formula, symmetry, functional, magnetization M [Bohr magnetons per atom]
AgF₆SrV, "P-31c, #163", PBE+U, 0.22